When Ge–Sb–Te–Se glass (40 at.% Ge, 26 at.% Sb, 14 at.% Te and 20 at.% Se) is calculated with r2SCAN+rVV10 (remark: a learned potential made the glass; this method failed its lab check; its conductivities tend to be low), the thermal conductivity (Allen-Feldman, 100 K) is 0.156 W/m·K, the thermal conductivity (Allen-Feldman, 150 K) is 0.165 W/m·K, the thermal conductivity (Allen-Feldman, 200 K) is 0.168 W/m·K, the thermal conductivity (Allen-Feldman, 250 K) is 0.170 W/m·K, the thermal conductivity (Allen-Feldman, 400 K) is 0.171 W/m·K and the thermal conductivity (Allen-Feldman, 500 K) is 0.172 W/m·K.
We ran r2SCAN+rVV10 on TiTaLuOx glass (Ti:Ta:Lu = 56:37:7) (remark: a learned potential made the glass; this method failed its lab check; its conductivities tend to be low) and found that its thermal conductivity (Allen-Feldman, 100 K) is 0.391 W/m·K, its thermal conductivity (Allen-Feldman, 150 K) is 0.554 W/m·K, its thermal conductivity (Allen-Feldman, 200 K) is 0.676 W/m·K, its thermal conductivity (Allen-Feldman, 250 K) is 0.766 W/m·K, its thermal conductivity (Allen-Feldman, 400 K) is 0.918 W/m·K and its thermal conductivity (Allen-Feldman, 500 K) is 0.968 W/m·K.
When Ge–Se–S glass (28 at.% Ge, 53 at.% Se and 19 at.% S) is calculated with r2SCAN+rVV10 (remark: a learned potential made the glass; this method failed its lab check; its conductivities tend to be low), the thermal conductivity (Allen-Feldman, 600 K) is 0.146 W/m·K.
We ran r2SCAN+rVV10 on Sn-Zn-O glass (cation ratio Sn:Zn = 54:46) (remark: a learned potential made the glass; this method failed its lab check; its conductivities tend to be low) and found that its thermal conductivity (Allen-Feldman, 600 K) is 0.940 W/m·K.
We ran r2SCAN+rVV10 on lanthanum aluminum oxide glass (La₀.₈₄Al₀.₁₆O₁.₅) (remark: a learned potential made the glass; this method failed its lab check; its conductivities tend to be low) and found that its thermal conductivity (Allen-Feldman, 100 K) is 0.419 W/m·K, its thermal conductivity (Allen-Feldman, 150 K) is 0.546 W/m·K, its thermal conductivity (Allen-Feldman, 200 K) is 0.624 W/m·K, its thermal conductivity (Allen-Feldman, 250 K) is 0.674 W/m·K, its thermal conductivity (Allen-Feldman, 400 K) is 0.745 W/m·K and its thermal conductivity (Allen-Feldman, 500 K) is 0.764 W/m·K.
We ran r2SCAN+rVV10 on amorphous Si76Al24 oxynitride with 57% N (remark: a learned potential made the glass; this method failed its lab check; its conductivities tend to be low) and found that its thermal conductivity (Allen-Feldman, 600 K) is 1.56 W/m·K.
When B₀.₆₃N₀.₃₇:H glass (27 at.% H, ρ = 2.744 g/cm³) is calculated with r2SCAN+rVV10 (remark: a learned potential made the glass; the glass is under strong stress; this method failed its lab check; its conductivities tend to be low), the thermal conductivity (Allen-Feldman, 600 K) is 2.74 W/m·K.
We ran r2SCAN+rVV10 on Si₀.₃₅₃B₀.₁₇₆N₀.₄₇₁:H glass (15 at.% H, ρ = 2.541 g/cm³) (remark: a learned potential made the glass; this method failed its lab check; its conductivities tend to be low) and found that its thermal conductivity (Allen-Feldman, 100 K) is 0.410 W/m·K, its thermal conductivity (Allen-Feldman, 150 K) is 0.640 W/m·K, its thermal conductivity (Allen-Feldman, 200 K) is 0.816 W/m·K, its thermal conductivity (Allen-Feldman, 250 K) is 0.948 W/m·K, its thermal conductivity (Allen-Feldman, 400 K) is 1.19 W/m·K and its thermal conductivity (Allen-Feldman, 500 K) is 1.27 W/m·K.
We ran r2SCAN+rVV10 on Zr-O-N glass (N/(N+O) = 0.5) (remark: a learned potential made the glass; this method failed its lab check; its conductivities tend to be low) and found that its thermal conductivity (Allen-Feldman, 600 K) is 1.16 W/m·K.
When SiBZrOx glass (Si:B:Zr = 70:25:5) is calculated with r2SCAN+rVV10 (remark: a learned potential made the glass; this method failed its lab check; its conductivities tend to be low), the thermal conductivity (Allen-Feldman, 100 K) is 0.406 W/m·K, the thermal conductivity (Allen-Feldman, 150 K) is 0.550 W/m·K, the thermal conductivity (Allen-Feldman, 200 K) is 0.652 W/m·K, the thermal conductivity (Allen-Feldman, 250 K) is 0.726 W/m·K, the thermal conductivity (Allen-Feldman, 400 K) is 0.863 W/m·K and the thermal conductivity (Allen-Feldman, 500 K) is 0.916 W/m·K.
When amorphous In6Ge5Se89 is calculated with r2SCAN+rVV10 (remark: a learned potential made the glass; this method failed its lab check; its conductivities tend to be low), the thermal conductivity (Allen-Feldman, 600 K) is 0.136 W/m·K.
When Ge–Sb–Se glass (29 at.% Ge, 14 at.% Sb and 57 at.% Se) is calculated with r2SCAN+rVV10 (remark: a learned potential made the glass; this method failed its lab check; its conductivities tend to be low), the thermal conductivity (Allen-Feldman, 100 K) is 0.155 W/m·K, the thermal conductivity (Allen-Feldman, 150 K) is 0.165 W/m·K, the thermal conductivity (Allen-Feldman, 200 K) is 0.169 W/m·K, the thermal conductivity (Allen-Feldman, 250 K) is 0.171 W/m·K, the thermal conductivity (Allen-Feldman, 400 K) is 0.174 W/m·K and the thermal conductivity (Allen-Feldman, 500 K) is 0.174 W/m·K.
We ran r2SCAN+rVV10 on GaGeOx glass (Ga:Ge = 75:25) (remark: a learned potential made the glass; this method failed its lab check; its conductivities tend to be low) and found that its thermal conductivity (Allen-Feldman, 600 K) is 0.939 W/m·K.
We ran r2SCAN+rVV10 on amorphous Ta48Ti27La25 oxide (remark: a learned potential made the glass; this method failed its lab check; its conductivities tend to be low) and found that its thermal conductivity (Allen-Feldman, 600 K) is 0.866 W/m·K.
We ran r2SCAN+rVV10 on Ga–Si–Te glass (30 at.% Ga, 11 at.% Si and 59 at.% Te) (remark: a learned potential made the glass; this method failed its lab check; its conductivities tend to be low) and found that its thermal conductivity (Allen-Feldman, 100 K) is 0.131 W/m·K, its thermal conductivity (Allen-Feldman, 150 K) is 0.138 W/m·K, its thermal conductivity (Allen-Feldman, 200 K) is 0.140 W/m·K, its thermal conductivity (Allen-Feldman, 250 K) is 0.141 W/m·K, its thermal conductivity (Allen-Feldman, 400 K) is 0.143 W/m·K and its thermal conductivity (Allen-Feldman, 500 K) is 0.143 W/m·K.
When Ge–S glass (26 at.% Ge and 74 at.% S) is calculated with r2SCAN+rVV10 (remark: a learned potential made the glass; this method failed its lab check; its conductivities tend to be low), the thermal conductivity (Allen-Feldman, 600 K) is 0.191 W/m·K.